{"formula": "bare Si(111)-(2×2) surface with adatoms", "case": "reaction BH3(g) → BH2* + H* (dissociative adsorption; BH2 goes to the Si rest atom and H to the Si adatom) at an adatom and the nearest rest atom (bare Si and bare Si), 1.54 nm² surface cell", "xc": "RPBE//r²SCAN+rVV10", "remark": "r2SCAN+rVV10 missed its lab check on barriers", "activation barrier (from the adsorbed state) [eV]": 0.71, "transition-state energy (relative to the separated reactants) [eV]": -0.50, "reverse barrier [eV]": 0.72}
{"formula": "amorphous SiO2 with 4.1 OH per nm²", "case": "etch step (*O)SiF3 + HCl(g) → *OH + SiClF3(g) (HCl breaking the last Si-O back bond; once the site has reacted with 1 HF), at a site where one Si atom starts bonded to F at 1.56, F at 1.57, F at 1.57, O at 1.59 Å, 1.45 nm² cell", "xc": "ωB97M-V//r²SCAN+rVV10 with a CCSD(T) cluster correction", "remark": "r2SCAN+rVV10 missed its lab check on barriers; one patch of a glass that a learned potential made; one site of one small amorphous model; the surface is metastable, as it has a lower form", "activation barrier (from the adsorbed state) [eV]": 1.49, "transition-state energy (relative to the separated reactants) [eV]": 1.23, "reverse barrier (from the adsorbed products) [eV]": 1.05}
{"formula": "clean C54-TiSi2(001) surface", "case": "reaction Mo(NMe2)4 → Mo(NMe2)3* + NMe2* (Mo(NMe2)4 = tetrakis(dimethylamido)molybdenum), 1.57 nm² supercell", "xc": "r²SCAN+rVV10", "remark": "this method missed its lab check on barriers; other bonds change too; the slab has a lower form", "activation barrier (from the adsorbed state) [eV]": 0.95, "transition-state energy (relative to the separated reactants) [eV]": -3.59}
{"formula": "bare TiN(100)", "case": "reaction SiMe2(tBu)(NMe2) → C8H20NSi* + H* (by C-H scission, on the surface's metal atoms; SiMe2(tBu)(NMe2) = (tert-butyl)(dimethylamino)dimethylsilane), 1.16 nm² cell", "xc": "RPBE//r²SCAN+rVV10", "remark": "r2SCAN+rVV10 missed its lab check on barriers", "activation barrier (from the adsorbed state) [eV]": 1.94, "transition-state energy (relative to the separated reactants) [eV]": 2.75}
{"formula": "H-terminated 4H-SiC(0001) (one H per surface Si atom)", "case": "etch step (*C)3SiH + CF3(g) → (*C)3Si• + CHF3(g) (CF3• taking H), 0.98 nm² surface cell", "xc": "RPBE//r²SCAN+rVV10", "remark": "r2SCAN+rVV10 missed its lab check on barriers; on the hexagonally stacked one of this polytype's two terraces; semilocal DFT tends to lower or remove radicals' barriers", "activation barrier (from the adsorbed state) [eV]": 0.12, "transition-state energy (relative to the separated reactants) [eV]": 0.21, "reverse barrier (from the adsorbed products) [eV]": 0.99, "overall barrier (largest rise from any state to a later one, desorption included) [eV]": 0.21}
{"formula": "Ta3N5 glass", "case": "reaction Ta-N + H2O → Ta-OH + H-N of one molecule with one Ta-N bond, at the bond giving the lowest saddle point located", "xc": "r²SCAN on r²SCAN+rVV10 geometries", "remark": "barely checked against measurements; a learned potential made the glass; probably about 0.2 eV too low, to judge by coupled cluster on molecules; the search is unsure in glasses with a metal; the molecule may have easier ways to react; the attacked bond doesn't fully break", "activation barrier (from the molecule's lowest state beside the bond) [eV]": 0.05}
{"formula": "non-crystalline silicon oxycarbide containing 9 atom % C but no H (simulation cell Si42C10O64)", "case": "reaction Si-C + NH3 → Si-NH2 + H-C of one molecule with one Si-C bond, attack at Si with 3 O and 1 C nearest neighbors, breaking a typical 1.97 Å bond to C, which has 4 Si neighbors and bond angles of 100°, 110° and 111° with that bond", "xc": "r²SCAN+rVV10", "remark": "barely checked against measurements; the glass is a bond-switching model; other bonds change too; probably about 0.2 eV too low, to judge by coupled cluster on molecules; includes the molecule's move from another atom, where it may react more easily", "activation barrier (from the molecule's lowest state beside the bond) [eV]": 1.95}
{"formula": "Ge(100)-(2×1), with one H on each dimer atom", "case": "reaction Ge2H6 → GeH3* + GeH3*, 1.28 nm² cell", "xc": "optB88-vdW//r²SCAN+rVV10", "remark": "r2SCAN+rVV10 missed its lab check on barriers", "activation barrier (from the adsorbed state) [eV]": 2.21, "transition-state energy (relative to the separated reactants) [eV]": 1.75}
{"formula": "Hf2Si2O5N2 glass", "case": "reaction Hf-N + NH3 → Hf-NH2 + H-N of one molecule with one Hf-N bond, at a typical bond of length 2 Å, where the Hf under attack has 5 O and 1 N neighbors and the departing N has 2 Si and 1 Hf, at 100° and 139° to the bond", "xc": "r²SCAN on r²SCAN+rVV10 geometries", "remark": "barely checked against measurements; a learned potential made the glass; other bonds change too; probably about 0.2 eV too low, to judge by coupled cluster on molecules; the search is unsure in glasses with a metal; includes the molecule's move from another atom, where it may react more easily; the attacked bond doesn't fully break; a higher saddle may lie on the way", "activation barrier (from the molecule's lowest state beside the bond) [eV]": 1.41}
{"formula": "(0001) surface of β-Si3N4 with 6.0 NH2 nm⁻² and 6.0 NH nm⁻²", "case": "etch step (*N)2(*NH)Si(CF3) + H2O(g) → (*N)2Si(CF3)(OH) + *NH2 (H2O breaking the Si-N back bond (to *NH)), 1.50 nm² surface cell", "xc": "rev-vdW-DF2//r²SCAN+rVV10", "remark": "r2SCAN+rVV10 missed its lab check on barriers", "activation barrier (from the adsorbed state) [eV]": 2.18, "transition-state energy (relative to the separated reactants) [eV]": 1.76, "reverse barrier (from an intermediate) [eV]": 0.62}
{"formula": "amorphous Al2O3", "case": "reaction Al-O + CH3OH → Al-OCH3 + H-O of one molecule with one Al-O bond, at one 1.81 Å bond picked as typical, with the attacked Al bonded to 4 O, and the leaving O to 4 Al at angles of 105°, 106° and 109° to the bond", "xc": "r²SCAN+rVV10", "remark": "barely checked against measurements; a learned potential made the glass; other bonds change too; probably about 0.2 eV too low, to judge by coupled cluster on molecules; the search is unsure in glasses with a metal; includes the molecule's move from another atom, where it may react more easily; a higher saddle may lie on the way", "activation barrier (from the molecule's lowest state beside the bond) [eV]": 1.46}
{"formula": "bare Mo(110)", "case": "reaction [C5H7O2]* + Mo(C6H6)2 → [C5H7O2]Mo(C6H6)* + C6H6 at a full inhibitor layer of acetylacetone (enol) (bound by Hacac → C5H7O2* + ½ H2; 3.3 per nm²), less one molecule per cell,, 1.54 nm² cell", "xc": "r²SCAN+rVV10", "remark": "not checked against measurements; from a constrained structure, not a true saddle; the constraint may raise the top", "activation barrier (from the adsorbed state) [eV]": 2.70}
{"formula": "Ir(111) surface, no adsorbates or surface termination groups", "case": "reaction BCl3 → BCl2* + Cl* (dissociative adsorption), 1.02 nm² surface cell", "xc": "rev-vdW-DF2//r²SCAN+rVV10", "remark": "r2SCAN+rVV10 missed its lab check on barriers", "activation barrier (from the adsorbed state) [eV]": 0.09, "transition-state energy (relative to the separated reactants) [eV]": -0.97, "reverse barrier [eV]": 0.33, "overall barrier (largest rise from any state to a later one) [eV]": 0.09}
{"formula": "TiO2 glass", "case": "reaction Ti-O + NH3 → Ti-NH2 + H-O of one molecule with one Ti-O bond, for cleavage of one 1.92 Å bond selected for a low transition-state energy, where the attacked Ti has 5 O neighbors and the departing O has 3 Ti neighbors, with angles of 105° and 114° to the bond at that O", "xc": "rev-vdW-DF2 on r²SCAN+rVV10 geometries", "remark": "barely checked against measurements; a learned potential made the glass; other bonds change too; probably about 0.2 eV too low, to judge by coupled cluster on molecules; the search is unsure in glasses with a metal; includes the molecule's move from another atom, where it may react more easily; the attacked bond doesn't fully break", "activation barrier (from the molecule's lowest state beside the bond) [eV]": 1.18}
{"formula": "(2×2) N-adatom reconstruction of GaN(0001) (otherwise H-covered)", "case": "reaction SiH3* + H* → SiH4(g) (recombinative desorption) at an adatom and the nearest rest atom (N-SiH3 and Ga-H), 1.05 nm² surface cell", "xc": "r²SCAN+rVV10", "remark": "this method missed its lab check on barriers", "activation barrier [eV]": 3.04, "reverse barrier (from the adsorbed products) [eV]": 0.03, "overall barrier (largest rise from any state to a later one, desorption included) [eV]": 3.55}
{"formula": "bare (0001) face of ruthenium", "case": "reaction Ru(dmbd)(CO)3 → C9H9O3Ru* + H* (by C-H scission; Ru(dmbd)(CO)3 = tricarbonyl(2,3-dimethylbutadiene)ruthenium), 1.01 nm² supercell", "xc": "optB88-vdW//r²SCAN+rVV10", "remark": "r2SCAN+rVV10 missed its lab check on barriers", "activation barrier (from the adsorbed state) [eV]": 0.35, "transition-state energy (relative to the separated reactants) [eV]": -2.87}
{"formula": "amorphous Si2N2O surface with 1.7 NH2/nm², 3.4 OH/nm² and 3.4 NH/nm²", "case": "etch step (*NH)2(*O)SiF + HF(g) → (*NH)2SiF2 + *OH (HF breaking the Si-O back bond), cleaving the 1.64 Å bond of the Si initially bound to F, O, N and N at 1.59, 1.64, 1.69 and 1.71 Å, respectively, 1.18 nm² slab cell", "xc": "HSE06-D3(BJ)//r²SCAN+rVV10", "remark": "r2SCAN+rVV10 missed its lab check on barriers; its edge-sharing tetrahedra may be unusually reactive; one patch of a glass that a learned potential made; one site of one small amorphous model; the surface is metastable, as it has a lower form", "activation barrier (from the adsorbed state) [eV]": 1.45, "transition-state energy (relative to the separated reactants) [eV]": 1.04, "reverse barrier [eV]": 1.65}
{"formula": "bare (110) face of tungsten", "case": "reaction C2H3O2* + H2O → AcOH + OH* at a full inhibitor layer of acetic acid (bound by AcOH → C2H3O2* + ½ H2; 7.4 per nm²), 1.48 nm² supercell", "xc": "RPBE//r²SCAN+rVV10", "remark": "r2SCAN+rVV10 missed its lab check on layers' densities and losses; a higher saddle may lie on the way; an unconfirmed saddle", "activation barrier (from the adsorbed state) [eV]": 2.69, "transition-state energy (relative to the separated reactants) [eV]": 3.23}
{"formula": "amorphous HfO2 with 6.7 OH/nm²", "case": "reaction O-H* + Hf(MeCp)2Me2 → O-Hf(MeCp)2Me* + CH4 (Hf(MeCp)2Me2 = dimethylbis(methylcyclopentadienyl)hafnium) at a full inhibitor layer of bis(dimethylamino)dimethylsilane (bound by SiMe2(NMe2)2 + H* → SiC4H12N* + C2H7N; 1.7 per nm²), 1.19 nm² supercell", "xc": "rev-vdW-DF2//r²SCAN+rVV10", "remark": "not checked against measurements; crowded by its periodic images; one patch of a glass that a learned potential made", "activation barrier (from the adsorbed state) [eV]": 1.90}
{"formula": "Si(001)-2×1 with H background coverage around the reaction site and one As atom just beneath that site", "case": "reaction Cl* + H* → HCl(g) (recombinative desorption) at neighbouring atoms of two dimers in one row (Si-Cl and Si-H), 2.36 nm² surface cell", "xc": "RPBE//r²SCAN+rVV10", "remark": "r2SCAN+rVV10 missed its lab check on barriers", "activation barrier [eV]": 1.77, "reverse barrier (from the adsorbed products) [eV]": 0.09, "overall barrier (largest rise from any state to a later one, desorption included) [eV]": 1.77}
{"formula": "OSG (SiCOH) with two methyl groups per three Si atoms (modeled as Si27C18O45H54)", "case": "reaction Si-O + H2S → Si-SH + H-O of one molecule with one Si-O bond, at the bond giving the lowest saddle point located", "xc": "rev-vdW-DF2 on r²SCAN+rVV10 geometries", "remark": "barely checked against measurements; the glass is a bond-switching model; probably about 0.2 eV too low, to judge by coupled cluster on molecules", "activation barrier (from the molecule's lowest state beside the bond) [eV]": 1.66}
{"formula": "fivefold-coordinated site on the α-AlF3 (01-12) surface", "case": "ligand transfer F* + TiCl4 → Cl* + TiFCl3, which hands Cl to a top Al atom (originally bonded to 5 F), 1.92 nm² surface cell", "xc": "ωB97M-V//r²SCAN+rVV10", "remark": "r2SCAN+rVV10 missed its lab check on barriers; a higher saddle may lie on the way; a lower path may exist; the saddle may be that of another motion", "activation barrier (from the adsorbed state) [eV]": 1.08, "transition-state energy (relative to the separated reactants) [eV]": -0.48, "reverse barrier (from the adsorbed products) [eV]": 0.02}
{"formula": "Si(001)-2×1 surface with a single subsurface Sn atom beneath the reactive site, otherwise clean", "case": "reaction Cl* + H* → HCl(g) (recombinative desorption) at the two atoms of one dimer (Si-Cl and Si-H), 2.36 nm² surface cell", "xc": "rev-vdW-DF2//r²SCAN+rVV10", "remark": "r2SCAN+rVV10 missed its lab check on barriers; the saddle may be that of another motion", "activation barrier [eV]": 2.35, "reverse barrier (from the adsorbed products) [eV]": 0.01, "overall barrier (largest rise from any state to a later one, desorption included) [eV]": 2.59}
{"formula": "bare (111) face of copper", "case": "reaction OctSH → SH* + C8H17* (OctSH = 1-octanethiol), 1.48 nm² supercell", "xc": "r²SCAN+rVV10", "remark": "this method missed its lab check on barriers", "activation barrier (from the adsorbed state) [eV]": 0.99, "transition-state energy (relative to the separated reactants) [eV]": -0.65}